Computed values

When a two-dimensional crystal of Ge2CrWTe6 is calculated with PET-OMat-S (machine-learned potential) (remark: doubtful: the cell and its end members may not have kept one structure), the energy of mixing from GeCrTe3 and GeWTe3 as such sheets is 0.976 meV/atom.